Computed values

When the gas-phase dissociation GeH2(OMe2) → GeH(OMe2) + H is calculated with PBE0-D3(BJ)//ωB97X-D3(BJ) (remark: not checked against measurements), the 0 K bond dissociation energy is 2.88 eV.
When the vapor-phase elimination of atomic F from WF5(NCO) to give WF4(NCO) is calculated with ωB97M-V//ωB97X-D3(BJ) (remark: not checked against measurements), the 0 K bond dissociation energy is 4.68 eV.